{"formula": "Cd2HgS2Se", "sg": "Imm2", "xc": "PBE", "remark": "doubtful: the gap is so narrow that the bands may be inverted", "CBM effective mass [m_0]": 0.04}
{"formula": "ordered Sc0.875In0.125N", "sg": "No. 10", "case": "pressure: 12 GPa", "xc": "PBEsol", "remark": "doubtful: the gap is so narrow that the bands may be inverted", "CBM effective mass [m_0]": 0.23}
{"formula": "rock-salt NaBr", "case": "pressure: 1.5 GPa", "xc": "PBE", "CBM effective mass [m_0]": 0.31}
{"formula": "alpha-LiGaO2", "sg": "No. 166", "case": "ε_[11-20] = +1.2%, uniaxial", "xc": "WC", "CBM effective mass [m_0]": 0.40}
{"formula": "Rh2O3(II)-type In2O3", "case": "shear strain of +2.25% between the [010] and [100] directions", "measured": "unstrained In2O3 (Ia-3): electron mass 0.3 m_e (density-of-states)", "xc": "BLYP", "CBM effective mass [m_0]": 0.12}
{"formula": "In3GaTeSe3", "sg": "No. 156", "case": "ε_[0001] = -2%, uniaxial", "xc": "PBE+D3(BJ)", "remark": "doubtful: the gap is so narrow that the bands may be inverted", "CBM effective mass [m_0]": 0.05}
{"formula": "ZrSiC2", "sg": "No. 160", "case": "under uniaxial strain of +1.6% in the [0001] direction, other dimensions fixed", "xc": "PBE", "CBM effective mass [m_0]": 0.49}
{"formula": "ordered Cd0.875Zn0.125Te", "sg": "No. 156", "xc": "PBE+D3(BJ)", "CBM effective mass [m_0]": 0.07}
{"formula": "ZnTiO3", "sg": "Imma", "xc": "LDA", "remark": "doubtful", "CBM effective mass [m_0]": 0.77}
{"formula": "Ga2Al2AsSb3", "sg": "No. 160", "case": "ε_[0001] = -2.25%, uniaxial", "xc": "LDA", "remark": "doubtful: the gap is so narrow that the bands may be inverted", "CBM effective mass [m_0]": 0.10}
{"formula": "GeBi2Sb2Te7", "sg": "P-3m1", "xc": "rev-vdW-DF2", "CBM effective mass [m_0]": 0.13}
{"formula": "ordered Hf0.5Zr0.5Cl4", "sg": "No. 3", "case": "(100) in-plane biaxial strain of +2%, no out-of-plane cell relaxation", "xc": "LDA", "CBM effective mass [m_0]": 3.57}